Computed values

We ran HSE06 on r2SCAN+rVV10 geometries on B1-phase AlN with Lu occupying 16.7% of cation sites (stress-free, one quasi-random Al40Lu8N48 cell) (remark: not checked against measurements) and found that its VBM position with the wurtzite VBM as zero, anion-aligned is 1.34 eV and its ΔCBM vs. wurtzite, anion alignment is -0.27 eV.
When solid Hf(C7H15N2O)4 (C7H15N2O has SMILES CCN(C)C([O-])=NC(C)C) (molecular crystal, space group P21/c, 4 formula units per primitive cell) is calculated with r2SCAN+rVV10//rev-vdW-DF2 (remark: the same calculation in rev-vdW-DF2 missed its lab check on differences between like compounds), the static sublimation energy without vibrational contributions is 194.4 kJ mol⁻¹ and the ΔH$_{sub}$(298 K) estimated as ΔE$_{static}$ − 2RT is 189.5 kJ mol⁻¹.